DFT results

Pt4BiSb3As4 (R3)
functional: PBEsol
mean atomic volume: 20.4 Å³ per atom

Ba2NiP (R3m), neutral Ba vacancy (site 2 of 2), 28-atom cell, from the pure elements
functional: PBEsol
formation energy: 1.87 eV

CsCa2O6I (R3)
functional: SevenNet-0 (machine-learned potential)
Voigt–Reuss–Hill shear modulus: 28.72 GPa
Young's modulus (Voigt–Reuss–Hill average): 75.37 GPa
elastic stiffness c11: 113.9 GPa
elastic stiffness c12: 51.13 GPa
elastic stiffness c13: 41.08 GPa
elastic stiffness c33: 108.6 GPa

Zr3RuRh2 (P4/mmm), Mn substitutional on Ru (Mn_Ru), 1 out of 4
functional: PBEsol
substitution energy E_sub: 0.82 eV

Sc2AlNbO7 (Cm), (010)-oriented surface, t_film = 8.9 Å
functional: HSE06
specific surface energy: 1.24 J m⁻²

ordered In0.4Al0.6P0.8Sb0.2 (Cm), (010)-oriented surface, t_film = 6.1 Å
functional: HISS
theoretical E_gap: 1.31 eV

Li2ZrO3 (lithium zirconate) (Cmmm), (010)-oriented surface, t_film = 4.7 Å
functional: vdW-DF-cx
remark: doubtful: it includes the strain energy of another functional's geometry
specific surface energy: 0.81 J m⁻²

TaW (P-1), neutral vacancy on the W sublattice (V_W) (site 4 of 4), supercell size: 32 atoms
functional: PBEsol
density of electronic states g(E) within roughly 0.4 eV on either side of the Fermi level: 0.805 states/eV per atom

TaNb (R-3m)
functional: LDA
mean atomic volume: 18.0 Å³ per atom

CaAuAs (P-6m2), (11-20)-oriented surface, t_film = 10.8 Å
functional: r2SCAN
avg. NN distance rNN: 2.680 Å
slab thickness d between the centres of the outermost atoms: 9.296 Å
shortest interatomic contact: 2.465 Å

Ca2LaCu4Si4 (Immm), neutral vacancy on the Cu sublattice (V_Cu) (4-fold site), 33-atom cell, chemical potentials of the pure elements
functional: OFR2
remark: doubtful: it includes the strain energy of another functional's geometry
formation energy: 1.18 eV

Ti2InS (R-3m)
functional: MACE-MPA-0 (machine-learned potential)
ΔEf: -0.78 eV per atom